Calculated properties

compound & symmetry & case & theory & remark & result \\
\hline
HfTiMoNi & P4mm & - & WC & - & density of states N(E) averaged over approximately E$_F$ ± 0.2 eV 0.877 states/eV per atom; avg. Fermi velocity v$_F$ 3.262 10⁵ m/s \\
orthorhombic nickel monosilicide (NiSi) & Pmmn & +2.25% shear, axes [001] and [010] & WC & - & density of states N(E) averaged over approximately E$_F$ ± 0.2 eV 0.279 states/eV per atom; avg. Fermi velocity v$_F$ 5.767 10⁵ m/s \\
cubic ZnAg$_3$ & Pm$\bar{3}$m & - & DFT (r2SCAN) & - & E$_f$ -0.01 eV/atom \\
trigonal CaScCo$_2$Pb$_2$ & P$\bar{3}$m1 & - & DFT (PBEsol) & - & density of states N(E) averaged over approximately E$_F$ ± 0.2 eV 0.685 states/eV per atom; Voigt–Reuss–Hill shear modulus 38.25 GPa; E$_{VRH}$ 96.88 GPa; elastic tensor component C$_{11}$ 154.7 GPa; elastic tensor component C$_{12}$ 55.04 GPa; elastic tensor component C$_{13}$ 37.18 GPa \\
orthorhombic K$_3$Na$_6$As$_2$P & Immm & - & hybrid DFT (HSE06) & - & a 5.173 Å; unit-cell parameter b 7.308 Å; c-axis lattice parameter 15.50 Å; D$_{calc}$ 2.471 g/cm^3; average nearest-neighbor distance ⟨d$_{NN}$⟩ 3.138 Å; d$_{min}$(K–first shell) 3.143 Å \\
tetragonal BeCuAgGeSe$_4$ & I$\bar{4}$ & - & DFT (r2SCAN) & - & lowest optical phonon frequency at Γ (imaginary shown as negative) 52.80 cm^-1 \\
orthorhombic Sr$_2$Y$_2$AgAuSe$_2$Te$_4$ & Amm2 & - & HLE16 & - & direction-averaged hole mass m$_h$ (harmonic mean) 0.508 mₑ \\
orthorhombic SiSSe & Ima2 & - & HSE06+BSE & - & lowest direct exciton binding energy 0.778 eV; refractive index n at 589 nm with electron-hole interaction 2.336 \\
tetragonal RbCuS & I4/mmm & initial space group I4/mmm & r2SCAN+D4 & - & mean high-frequency relative permittivity 3.333; orientationally averaged refractive index in the long-wavelength limit 1.826; birefringence Δn (n$_e$ − n$_o$) -0.219 \\
rhombohedral Cd$_2$Hg$_2$ZnS$_5$ & R3m & under biaxial strain of -0.75% in the (0001) plane & DFT (PBEsol) & without LO-TO splitting & highest-frequency Γ mode without LO–TO splitting 323 cm^-1 \\
Zr3SeTe5 & P3m1 & -0.8% biaxial strain in the (0001) plane & r2SCAN+D3(BJ) & - & perpendicular strain ε$_⊥$ along the (0001) normal 0.377 % \\
rhombohedral CsYSTe & R3m & - & LAK & - & volume 35.1 Å3/atom \\